{"compound": "FrAm(SeO₄)₂", "space_group": "P-1", "method": "DFT-HSE06", "calculated band gap [eV]": 3.42}
{"compound": "LaRhAu", "space_group": "Pmma", "method": "DFT-r2SCAN", "density of states at the Fermi level with spin-orbit coupling [per eV per atom]": 0.58}
{"compound": "CrFeP", "space_group": "P2₁/m", "method": "DFT-r2SCAN", "highest spin moment in any atom-centred sphere [μ_B]": 2.71}
{"compound": "Sc2MnGa5", "space_group": "I4/mmm", "method": "DFT-r2SCAN", "elastic shear modulus [GPa]": 61.5, "modulus of elasticity [GPa]": 149, "Poisson's ratio": 0.21, "mass per unit volume [g/cm³]": 6.08, "hydrostatic bulk modulus [GPa]": 86.1, "universal anisotropic index": 0.01}